DFT results

Q: What does HSE06 on r2SCAN geometries give for an O atom (bonded to 1 In and 3 Zn; 3.60 Å from the defect) at an O vacancy holding one H (charge -1; as H on metal; the missing O was bonded to 1 In and 2 Ga; nearest metals Ga at 1.7 Å, Ga at 1.8 Å, In at 2.5 Å, Ga at 3.4 Å and Zn at 3.4 Å) in amorphous phase of InGaZnO$_4$ (270 K/ps quench) (remark: such values missed their lab check; a learned potential made the glass; metals trap two of the electrons, and in HSE06 such forms are almost never as stable as charge +1; includes a lasting rearrangement of the glass; the sign means little, as η is near 1)?
A: The ¹⁷O quadrupolar coupling constant C_Q is -1.38 MHz.